According to r2SCAN+rVV10, antipolar o-HfO2 (Pbca) with 6.25% Nd cation substitution compensated by 1.56% vacancies on the O sublattice (in-plane lattice fixed to the polar phase's (111) plane at 0% biaxial strain, most stable orientation of this phase, one Hf30Nd2O63 special quasirandom structure) (remark: not checked against measurements) has an energy relative to the polar Pca21 film of -12.7 meV per formula unit.
According to LDA, Sn:HfO2 in the antipolar Pbca phase, 6.25 cation% Sn (in-plane lattice fixed to the polar phase's (001) plane at -2% biaxial strain, most stable orientation of this phase, one Hf30Sn2O64 special quasirandom structure) (remark: not checked against measurements) has an energy relative to the polar Pca21 film of -47.3 meV per formula unit.